DFT results

Within r²SCAN, RuOsTe4 in P2/m is found to have an E<sub>f</sub> of -0.28 eV/atom.
Within PBE, K2S2O6 in P63mc is found to have a net magnetization of 0.00 μ_B/atom.
Within r2SCAN+rVV10, NaCaUCl6 in P3 is found to have a mass density of 4.13 g/cm^3 and a cohesion energy of 4.37 eV/atom.
Within r²SCAN, Cs2 Ni1 Sb2 in Imma, #74 is found to have a net magnetization of 0.00 μ_B/atom.